Simulation summary

compound, method, remark, activation barrier from the adsorbed reactant [eV]
Ir(CH2CHCH2)(CH2CCH2)* dissociation into Ir(CH2CHCH2)* and CH2CCH2* on Ir(111), r2SCAN+rVV10//rev-vdW-DF2, the same calculation in rev-vdW-DF2 missed its lab check, 0.36